Calculated properties

Calculations on Co₃BeTa₂ (space group R-3m) (fixed Ta₂BeNb₃ cell) with HSE06 yield a lowest optical phonon frequency at Γ (imaginary shown as negative) of 33.23 cm-1.